Simulation summary

(101)-oriented alpha-cristobalite SiO2 with 4.9 Q3 Si-OH surface sites per nm², band of the antisymmetric deformation of CH3 bonded to Si (6 modes per cell) at the reacting site before the step O-SiMe3* + SiCl4 → O-SiCl3* + SiMe3Cl (earlier: SiMe3(NMe2) binds at O-H and loses NMe2 as HNMe2), 1.6 nm² supercell by r2SCAN+rVV10 (remark: not checked against measurements) -> infrared intensity (per cell, field normal to the surface) 9.4 km/mol